First-principles data

## hexagonal NdAuSb (P63/mmc, No. 194)
r2SCAN, harmonic results
⟨F⟩_Sb (r²SCAN): 110 N/m